We ran HSE on Au2CaBaAs2 [P-3m1] (remark: doubtful: it includes the strain energy of another functional's geometry) and found that its enthalpy of formation is -1.00 eV/atom.

We ran OFR2 on FeCo3Al4 [P4/mmm] (remark: doubtful: it includes the strain energy of another functional's geometry) and found that its enthalpy of formation is -0.54 eV/atom.

When Sn2TiS4Se2 [P-3m1] is calculated with HSE06+D3(BJ) (remark: doubtful: it includes the strain energy of another functional's geometry), the enthalpy of formation is -0.80 eV/atom.

We ran GGA-PBEsol on Pt2Co3Fe3 [Pmm2] and found that its enthalpy of formation is -0.05 eV/atom.